r²SCAN gives Ni2IrB in Cmcm an elastic constant (C44) of 71.6 GPa, an elastic constant (C55) of 133 GPa and an elastic constant (C66) of 134 GPa.
r²SCAN gives triclinic NH₄ZnBP₂O₈ in P1̄ an elastic constant (C11) of 89.7 GPa, an elastic constant (C12) of 24.3 GPa, an elastic constant (C13) of 29.6 GPa, an elastic constant (C22) of 70.9 GPa, an elastic constant (C23) of 43.2 GPa and an elastic constant (C33) of 67.1 GPa.
r²SCAN predicts that tetragonal Ti₃TaRu₄ in I4/mmm has an elastic constant (C11) of 392 GPa, an elastic constant (C12) of 194 GPa, an elastic constant (C13) of 137 GPa, an elastic constant (C33) of 454 GPa, an elastic constant (C44) of 98.8 GPa and an elastic constant (C66) of 158 GPa.
r²SCAN gives orthorhombic TaIr₂Zn in Pmmm an elastic constant (C44) of 127 GPa, an elastic constant (C55) of 86.2 GPa and an elastic constant (C66) of 146 GPa.